First-principles data

| compound | space group | method | remark | result |
|---|---|---|---|---|
| orthorhombic OsP2(001) on a palmierite-type Ba3V2O8(0001) substrate, coincidence cell 2 | - | r2SCAN+rVV10 with HSE06 band edges | - | hole barrier from OsP2 into Ba3V2O8 3.26 eV; electron barrier from Ba3V2O8 into OsP2 -0.704 eV |
| rhombohedral RbSmS2(10-11)/cubic NaCl(100) stack | - | r2SCAN+rVV10 | - | work of separation 0.246 J m-2; d_min (film–substrate) 2.76 Å; interface dipole -0.337 eV |
| orthorhombic perovskite NaMgF3(101) on a monoclinic BiVO4(010) substrate | - | r2SCAN+rVV10 with HSE06 band edges | - | hole barrier from NaMgF3 into BiVO4 -2.33 eV; electron barrier from BiVO4 into NaMgF3 4.15 eV |
| Si0.6875Ge0.3125/Si0.375Ge0.625 heterostructure grown on Si(110) | - | HSE06+SOC | - | electron barrier from Si0.6875Ge0.3125 into Si0.375Ge0.625 0.0637 eV; hole barrier from Si0.6875Ge0.3125 into Si0.375Ge0.625 -0.336 eV; calculated bandgap of Si0.6875Ge0.3125 0.848 eV; calculated bandgap of Si0.375Ge0.625 0.575 eV |
| RhTe2/monolayer MoSSe (S side down) junction | - | r2SCAN+rVV10 | - | unrelaxed W_sep 0.322 J m-2; out-of-plane spacing between the 2D layer and the electrode 3.29 Å; work function Φ of the contact 5.20 eV; shift of the vacuum level caused by the 2D overlayer -0.913 eV |
| VTe2/monolayer HfS2 junction | - | r2SCAN+rVV10 with HSE06 band edges | this method failed a lab check: a barrier's change between two contacts, against spectra | n-type Schottky barrier 0.274 eV; p-type Schottky barrier 1.78 eV |
| I-42d CuPN2(110) on F-43m InP(110) | - | r2SCAN+rVV10 | - | work of separation 0.923 J m-2; d_min (film–substrate) 1.73 Å; interface dipole 0.725 eV |
| tetragonal Zr5Te4(110)/tetragonal Cr5B3(001) stack | - | r2SCAN+rVV10 | - | work of separation 2.47 J m-2; d_min (film–substrate) 2.50 Å; contact potential across the interface -0.839 eV |
| Ni(001)–orthorhombic perovskite-type SrSnO3(001) interface | - | r2SCAN+rVV10 with HSE06 band edges | - | n-type Schottky barrier 0.428 eV |
| rhombohedral KLaO2(0001)/hexagonal MoSe2(0001) stack | - | r2SCAN+rVV10 | - | work of separation 0.249 J m-2; d_min (film–substrate) 3.28 Å; interface dipole -2.12 eV |
| LuNiAl | P-62m | r2SCAN+rVV10 | - | r2SCAN+rVV10 work of adhesion Wad with Al(111) 2.89 J m-2 |
| spinel MgSc2S4(100)/kesterite Cu2ZnSnS4(100) stack, coincidence cell 2 | - | r2SCAN+rVV10 | - | work of separation 1.18 J m-2; d_min (film–substrate) 2.09 Å; interface dipole 1.14 eV |
| cubic ZrN(100)/orthorhombic NiSi(001) stack | - | r2SCAN+rVV10 | - | work of separation 2.26 J m-2; d_min (film–substrate) 1.87 Å; contact potential across the interface -2.43 eV |
| fcc Al(111)/columbite MgNb2O6(100), coincidence cell 2 | - | r2SCAN+rVV10 with HSE06 band edges | this method failed a lab check: a barrier's change between two metals on one substrate | n-type Schottky barrier 0.883 eV; p-type Schottky barrier 4.30 eV |
| bcc Cr(110)/rhombohedral NaHF2(01-12) | - | r2SCAN+rVV10 with HSE06 band edges | this method failed a lab check: a barrier's change between two metals on one substrate | n-type Schottky barrier 2.08 eV; p-type Schottky barrier 7.33 eV |
| Pm-3m ScPt3(111) on P63/mmc LiO(0001) | - | r2SCAN+rVV10 with HSE06 band edges | this method failed a lab check: a barrier's change between two metals on one substrate | n-type Schottky barrier 3.23 eV; p-type Schottky barrier 1.13 eV |
| SbI3/In2Se3-tet van der Waals heterostructure | - | r2SCAN+rVV10 with HSE06 band edges | this method failed a lab check: barrier for holes | hole barrier from In2Se3-tet into SbI3 0.946 eV |
| bcc Li(100)/trigonal HfTe2(0001) stack | - | r2SCAN+rVV10 | - | work of separation 1.08 J m-2; d_min (film–substrate) 2.64 Å; contact potential across the interface -1.78 eV |
| tetragonal MgAs4(101) on a tetragonal CuInSe2(103) substrate | - | r2SCAN+rVV10 with HSE06 band edges | - | hole barrier from MgAs4 into CuInSe2 0.174 eV; electron barrier from CuInSe2 into MgAs4 0.835 eV |
| orthorhombic IrGe(011)/hexagonal Ru(0001) stack, coincidence cell 2 | - | r2SCAN+rVV10 | - | work of separation 3.53 J m-2; d_min (film–substrate) 2.34 Å; contact potential across the interface -0.326 eV |
| TiTe2/monolayer WSi2N4 junction | - | r2SCAN+rVV10 with HSE06 band edges | this method failed a lab check: a barrier's change between two contacts, against spectra | n-type Schottky barrier 2.00 eV; p-type Schottky barrier 0.698 eV |
| monoclinic MgWO4(010) on a cubic CdTe(110) substrate | - | r2SCAN+rVV10 with HSE06 band edges | - | hole barrier from MgWO4 into CdTe -2.50 eV; electron barrier from CdTe into MgWO4 1.02 eV |
| Fm-3m TiN(100) on P4/nmm BaZrN2(001), fit 2 | - | r2SCAN+rVV10 | - | d_min (film–substrate) 2.95 Å; interface dipole 0.935 eV |
| Cl dissolved in Cu at 600 K | - | r2SCAN | - | Gibbs free energy of grain boundary segregation -1.08 eV; lowest site segregation energy ΔE_seg -1.34 eV; volume increase per atom of solute in solid solution 8.57 Å3 |